θ-Al₂O₃ (C2/m, #12), (F_O + Hᵢ) complex, charge -1, spin 1/2, on the O site with 3 Al at a mean 1.83 Å, about C1 symmetry, nucleus: O with 3 Al at 1.76 to 1.79 Å, 1.76 Å from the atom with the most spin
functional: HSE06
remark: this charge is never the stable one
oxygen-17 hyperfine interaction tensor eigenvalue closest to zero: -130 MHz
intermediate-magnitude principal value of the ¹⁷O hyperfine tensor: -131 MHz
principal component of A(¹⁷O) with the largest absolute value: -162 MHz
core contribution to the ¹⁷O Fermi contact term: 5.89 MHz

HfSiO4 (I41/amd), Si on Hf's site next to Y on Hf's site, charge 0, spin 1/2, about Cs symmetry, nucleus: O with 1 Si at 1.70 Å and 1 Y at 2.50 Å, with the most spin
functional: HSE06
remark: a lower, rearranged state exists
oxygen-17 hyperfine interaction tensor eigenvalue closest to zero: 84.2 MHz
intermediate-magnitude principal value of the ¹⁷O hyperfine tensor: 85.1 MHz
principal component of A(¹⁷O) with the largest absolute value: -303 MHz
core contribution to the ¹⁷O Fermi contact term: 108 MHz

β-Ga₂O₃ (C2/m, #12), (C_O + Ca_Ga) complex, charge 0, spin 1/2, on the O site with 3 Ga at a mean 1.91 Å and the Ga site with 6 O at a mean 2.00 Å, about C1 symmetry, nucleus: O with 1 C at 1.42 Å and 2 Ga at 1.91 to 2.18 Å, 1.42 Å from the atom with the most spin
functional: HSE06
oxygen-17 hyperfine interaction tensor eigenvalue closest to zero: 5.20 MHz
intermediate-magnitude principal value of the ¹⁷O hyperfine tensor: 6.96 MHz
principal component of A(¹⁷O) with the largest absolute value: -64.5 MHz
core contribution to the ¹⁷O Fermi contact term: 18.7 MHz

ordered Hf₀.₅Zr₀.₅O₂ (Pc, #7), Y_Zr, polar orthorhombic phase, Hf and Zr in alternate (001) planes, charge +1, spin 1, about C1 symmetry, nucleus: O with 2 Zr at 2.07 to 2.15 Å and 1 Hf at 2.16 Å, 2.58 Å from the atom with the most spin
functional: HSE06
remark: a lower, rearranged state exists
oxygen-17 hyperfine interaction tensor eigenvalue closest to zero: -0.56 MHz
intermediate-magnitude principal value of the ¹⁷O hyperfine tensor: 1.44 MHz
principal component of A(¹⁷O) with the largest absolute value: -19.0 MHz
core contribution to the ¹⁷O Fermi contact term: 6.17 MHz

baddeleyite (ZrO₂), Ta_Zr, charge 0, spin 1/2, about C1 symmetry, nucleus: O with 1 Ta at 2.01 Å and 2 Zr at 2.10 to 2.16 Å, 2.01 Å from the atom with the most spin
functional: HSE06
oxygen-17 hyperfine interaction tensor eigenvalue closest to zero: -0.82 MHz
intermediate-magnitude principal value of the ¹⁷O hyperfine tensor: 6.07 MHz
principal component of A(¹⁷O) with the largest absolute value: 8.52 MHz
core contribution to the ¹⁷O Fermi contact term: -0.18 MHz

anatase TiO₂, (Mg_Ti + Hᵢ) complex, charge 0, spin 1/2, about Cs symmetry, nucleus: O with 3 Ti at 1.93 to 1.99 Å, 2.71 Å from the atom with the most spin, mean of 2 alike
functional: HSE06
remark: this charge is never the stable one
oxygen-17 hyperfine interaction tensor eigenvalue closest to zero: -2.75 MHz
intermediate-magnitude principal value of the ¹⁷O hyperfine tensor: -2.92 MHz
principal component of A(¹⁷O) with the largest absolute value: -21.7 MHz
core contribution to the ¹⁷O Fermi contact term: 5.18 MHz

HfO2 (Pca21), W on Hf's site, charge 0, spin 1, about C1 symmetry, nucleus: O with 1 W at 2.04 Å and 2 Hf at 2.13 to 2.14 Å, 2.04 Å from the atom with the most spin
functional: HSE06
remark: the electron may be partly the host's own
oxygen-17 hyperfine interaction tensor eigenvalue closest to zero: 0.77 MHz
intermediate-magnitude principal value of the ¹⁷O hyperfine tensor: -1.82 MHz
principal component of A(¹⁷O) with the largest absolute value: 6.89 MHz
core contribution to the ¹⁷O Fermi contact term: 2.00 MHz

α-quartz SiO₂, (S_O + Oᵢ) complex, charge +1, spin 1/2, about C1 symmetry, nucleus: O with 2 Si at 1.59 to 1.63 Å, 2.93 Å from the atom with the most spin
functional: HSE06
oxygen-17 hyperfine interaction tensor eigenvalue closest to zero: 0.44 MHz
intermediate-magnitude principal value of the ¹⁷O hyperfine tensor: 0.66 MHz
principal component of A(¹⁷O) with the largest absolute value: -6.89 MHz
core contribution to the ¹⁷O Fermi contact term: 1.82 MHz

bixbyite Y₂O₃, (Zr_Y + Hᵢ) complex, charge -1, spin 1/2, on the Y site with 6 O at a mean 2.28 Å, about C1 symmetry, nucleus: O with 4 Y at 2.24 to 2.31 Å, 4.08 Å from the atom with the most spin
functional: HSE06
oxygen-17 hyperfine interaction tensor eigenvalue closest to zero: -7.16 MHz
intermediate-magnitude principal value of the ¹⁷O hyperfine tensor: -7.25 MHz
principal component of A(¹⁷O) with the largest absolute value: -13.7 MHz
core contribution to the ¹⁷O Fermi contact term: 1.41 MHz

rutile SnO₂, Ir_Sn, charge +2, spin 1/2, about D2h symmetry, nucleus: O with 1 Ir at 1.95 Å and 2 Sn at 2.11 to 2.16 Å, 1.95 Å from the atom with the most spin, mean of 4 alike
functional: HSE06
oxygen-17 hyperfine interaction tensor eigenvalue closest to zero: 7.11 MHz
intermediate-magnitude principal value of the ¹⁷O hyperfine tensor: 8.27 MHz
principal component of A(¹⁷O) with the largest absolute value: -48.5 MHz
core contribution to the ¹⁷O Fermi contact term: 15.4 MHz

α-quartz GeO₂, (F_O + Y_Ge) complex, charge -1, spin 1/2, about C1 symmetry, nucleus: O with 2 Ge at 1.73 to 1.78 Å, 1.78 Å from the atom with the most spin
functional: HSE06
remark: this charge is never the stable one
oxygen-17 hyperfine interaction tensor eigenvalue closest to zero: -51.5 MHz
intermediate-magnitude principal value of the ¹⁷O hyperfine tensor: -52.1 MHz
principal component of A(¹⁷O) with the largest absolute value: -76.6 MHz
core contribution to the ¹⁷O Fermi contact term: 5.33 MHz

wurtzite zinc oxide (P6<sub>3</sub>mc, No. 186), Zn-site Tc, charge +1, spin 2, about Cs symmetry, nucleus: O with 3 Zn at 2.02 to 2.04 Å and 1 Tc at 2.05 Å, 2.05 Å from the atom with the most spin
functional: HSE06
oxygen-17 hyperfine interaction tensor eigenvalue closest to zero: -2.49 MHz
intermediate-magnitude principal value of the ¹⁷O hyperfine tensor: -2.88 MHz
principal component of A(¹⁷O) with the largest absolute value: 3.80 MHz
core contribution to the ¹⁷O Fermi contact term: 1.96 MHz